1. monoclinic TiVMoTe4 (Cm, no. 8): r2SCAN meta-GGA (remark: without spin-orbit coupling) calculated bandgap 0.05 eV
2. orthorhombic CsDy2Ag3Te5 (Cmcm, no. 63): HSE06 hybrid DFT (remark: 4f levels left out) calculated bandgap 1.63 eV
3. YAl7N8 (Cm): TASK calculated bandgap 4.77 eV
4. rhombohedral MgHgO2 (R-3m, no. 166): HSE06 hybrid DFT calculated bandgap 3.30 eV
5. orthorhombic BiCuPtS2 (Cmc2_1, no. 36): HSE06 hybrid DFT calculated bandgap 0.00 eV
6. cubic Cs2CdFe(CN)6 (Fm-3m, no. 225): DD-r2SCANH with spin-orbit coupling calculated bandgap 7.65 eV
7. cubic Sb12SiO20 (I23, no. 197): HSE06 hybrid DFT calculated bandgap 3.38 eV
8. In3AsS3 (Cm): r2SCAN meta-GGA calculated bandgap 0.69 eV
9. orthorhombic TaNb4C5 (Immm, no. 71): r2SCAN meta-GGA calculated bandgap 0.00 eV
10. GeSiS4 (I-4): G0W0 with spin-orbit coupling calculated bandgap 4.03 eV
11. ZnSc2S4 (Fd-3m): HSE06 hybrid DFT calculated bandgap 1.57 eV [observed: band gap = 2.1 eV (spinel)]
12. wollastonite (CaSiO3) (P-1, no. 2): DD-r2SCANH calculated bandgap 8.78 eV